{"compound": "amorphous In-Ga-Zn oxide (In:Ga:Zn = 1:3:2)", "system": "O atom (of those within 4 Å) whose 1s level changes most at an O vacancy (charge +2)", "method": "LAK with a full core hole on r2SCAN geometries", "remark": "such values missed their lab check; a learned potential made the glass; some sites include a lasting rearrangement of the glass", "arithmetic mean of the oxygen K-edge onsets of 16 sites (defined at 0.25 Mb, 1 eV spectral broadening, energy axis calibrated with the measured ZnO peak) [eV]": 532.09, "O K-edge XANES onset energy (minimum across 16 sites, 0.25 Mb cross-section criterion, 1 eV broadening, energy scale aligned with the measured ZnO peak) [eV]": 531.23, "maximum O K-edge absorption onset over 16 sites (cross-section threshold 0.25 Mb, 1 eV broadening, calibrated to the measured ZnO peak) [eV]": 532.87, "1σ(E_onset) for O K-edge absorption over 16 sites [eV]": 0.45, "mean O K-edge onset energy of the 5 sites coordinated by 2 Ga and 1 Zn (at a cross section of 0.25 Mb, 1 eV broadening, aligned to the experimental ZnO peak) [eV]": 531.86, "mean O K-edge absorption onset over the 3 sites bonded to 3 Ga (cross-section threshold 0.25 Mb, 1 eV broadening, calibrated to the measured ZnO peak) [eV]": 532.31}
{"compound": "Ni(111) with adsorbed cyclo-CH(CH2CH3)CH2CH2CH2CH2", "method": "r2SCAN+rVV10//rev-vdW-DF2", "remark": "the same calculation in rev-vdW-DF2 missed its lab check on binding energies", "ΔG_ads (harmonic approximation, 200 °C, 10 Pa) [eV]": 0.32, "ΔG_ads (harmonic approximation, 300 °C, 10 Pa) [eV]": 0.57, "ΔG_ads (harmonic approximation, 400 °C, 10 Pa) [eV]": 0.82}
{"compound": "amorphous In-Ga oxide (In:Ga = 1:2)", "system": "In atom (neighbours O at 2.06, 2.09, 2.10, 2.14 and 2.22 Å; nearest metal Ga at 3.13 Å; 2.52 Å from the defect) at interstitial H (charge 0; as H on metal; nearest metals Ga at 2.1 Å, Ga at 2.5 Å, In at 2.5 Å, Ga at 2.6 Å and Ga at 3.1 Å)", "method": "HSE06 on r2SCAN geometries", "remark": "a learned potential made the glass; this method's Ga and In couplings were 30 to 70% too small in two measured radicals; the isotropic part lacks core polarization; this form is never the stable one in HSE06", "¹¹⁵In isotropic hyperfine coupling constant [MHz]": -96.0, "principal value of A(¹¹⁵In) with the smallest magnitude [MHz]": -94.0, "¹¹⁵In HFCC (intermediate-magnitude principal component) [MHz]": -96.0, "principal value of A(¹¹⁵In) with the largest magnitude [MHz]": -97.0}
{"compound": "[TiCl(OH)(H2O)4]2+ in water", "system": "octahedral coordination, spin singlet", "method": "B3LYP-D4/C-PCM with no outer waters", "highest vibrational wavenumber in the harmonic approximation [cm-1]": 3813}